ZrNF (R-3m, No. 166)
functional: HSE
calculated minimum direct energy gap: 3.42 eV

Y2AsTe (R-3m, No. 166)
functional: r²SCAN
V/N: 27.0 A^3/atom